Computed values

crystal & symmetry & case & observed & theory & remark & result \\
\hline
NbAg & P4/nmm & - & - & SCAN & - & average volume per atom 17.9 Å^3/atom \\
Sn$_{4}$NO & No. 109 & - & - & GGA-PBEsol & - & lowest zone-center optical phonon frequency (negative if imaginary) -67.54 1/cm \\
Zr$_{2}$Ru$_{3}$PdSi$_{2}$Ge & No. 38 & - & - & HSEsol & - & average volume per atom 15.0 Å^3/atom \\
Ru8Ni & I4/mmm & - & - & PET-OMat-S (machine-learned potential) & - & VRH shear modulus G 161.0 GPa; Hill-averaged Young's modulus 404.6 GPa; C$_{11}$ 519.8 GPa; C$_{12}$ 105.4 GPa; C$_{13}$ 203.9 GPa; C$_{33}$ 423.7 GPa \\
AlGaNb2O8 & Cm & +0.5% uniaxial strain along [001] & - & r²SCAN & - & strain energy per atom 0.191 meV per atom; uniaxial stress σ (positive in tension) 1.172 GPa \\
B4P3As & P3m1 & - & - & GGA-PBEsol & - & K$_{0}$ 162 GPa \\
YLaAl$_{4}$ & No. 216 & - & - & SevenNet-0 (machine-learned potential) & - & formation enthalpy -0.52 eV atom⁻¹ \\
FeCu$_{2}$Ga$_{3}$ & No. 123 & - & - & r²SCAN & - & K$_{0}$ 145 GPa \\
Mg2GeO4 & Fd-3m & - & Mg2GeO4 (spinel, Fd-3m): optical gap 5.1 eV (film, spectroscopic ellipsometry) & HSEsol & - & calculated E$_{g}$ (direct) 5.350 eV; reciprocal of the direction-averaged inverse hole effective mass 0.917 m_0 \\
RuNi$_{2}$Si$_{2}$ & No. 139 & - & - & r²SCAN & - & formation enthalpy -0.24 eV atom⁻¹ \\
CsSrCO$_{3}$F & No. 187 & (11$\bar{2}$0)-plane biaxial strain: -3%, cell clamped out of plane & - & GLLB-SC & doubtful & reciprocal of the direction-averaged inverse hole effective mass 2.742 m_0 \\
Ba$_{6}$SSe$_{3}$Te$_{2}$ & No. 12 & - & - & r²SCAN & - & calculated E$_{g}$ 2.09 eV \\
PbMg$_{2}$ZnTe$_{4}$ & No. 25 & - & - & LDA & - & formation enthalpy -0.46 eV atom⁻¹ \\
Zr$_{4}$InGaC$_{2}$ & No. 166 & - & - & GGA-PBEsol & - & formation enthalpy -0.78 eV atom⁻¹ \\
Ag$_{3}$Cu$_{2}$NiSn$_{2}$ & No. 160 & pressure: 8 GPa & - & GGA-PBEsol & - & electronic density of states near the Fermi level (within about 0.2 eV) 0.307 states/eV per atom \\
CrMoP$_{8}$ & No. 5 & - & - & r²SCAN & - & mean Mo-site bond distance (CN = 6) 2.413 angstrom \\
Y2CoGa8 & P4/mmm & - & - & LDA & doubtful: it includes the strain energy of another functional's geometry & formation enthalpy -0.56 eV atom⁻¹ \\
Sn$_{3}$HfSSe$_{7}$ & No. 8 & - & - & rVV10 & - & average volume per atom 26.6 Å^3/atom \\
CdH$_{12}$TeO$_{9}$ & No. 146 & pressure: 3 GPa & - & r²SCAN & - & m$_{e}$* 1.65 m_0 \\
ScCoC & No. 131 & opposite spins on successive (100) layers & - & LDA & doubtful & highest spin moment of any atom 0.001 μ_B \\
HgIn2S4 & I-4 & - & - & r²SCAN & - & reciprocal of the direction-averaged inverse hole effective mass 0.428 m_0 \\
Pb$_{4}$SnSTe$_{4}$ & No. 139 & -2.4% [001] uniaxial strain, lateral dimensions fixed & - & r²SCAN & - & strain energy per atom 7.676 meV per atom; uniaxial stress σ (positive in tension) -3.244 GPa \\
Ti$_{2}$S$_{3}$ (dititanium trisulfide) & No. 148 & uniaxial strain ε = +3% along [11$\bar{2}$0] & - & HSE & - & electronic density of states near the Fermi level (within about 0.2 eV) 0.374 states/eV per atom; strain energy per atom 6.964 meV per atom; uniaxial stress σ (positive in tension) 4.062 GPa \\
Sr3CaS4 & P4/mmm & - & - & GGA-PBEsol & - & average volume per atom 25.7 Å^3/atom \\